[PET-OMat-S (machine-learned potential)] PtSi [Pm-3m]: ΔE (vs. Pnma phase) = 453.4 meV/atom
[DFT (PBEsol)] GaN₄Y₃ [R-3m]: formation energy = -1.4 eV/atom